Calculated properties

Calculations on ScAlO3 perovskite (Pnma) with rigid-ion Morse (force field) yield an energy relative to the R3 structure of 4.85 meV/atom.
With EAM (force field), we obtain for TiW (R-3m) an energy relative to the R3 structure of -102.8 meV/atom.
With optB88-vdW, we obtain for Ag₃SBr (R32) (remark: doubtful: it includes the strain energy of another functional's geometry) an energy relative to the R3 structure of 17.26 meV/atom.
Calculations on zinc-blende SiGe (F-43m) with PW91 (remark: doubtful: it includes the strain energy of another functional's geometry) yield an energy relative to the R3 structure of -156.1 meV/atom.